First-principles data

compound, symmetry, method, electron effective mass [m0]
trigonal Sc₂Ge₂Se₃S₂, #164, DFT (LDA), 0.29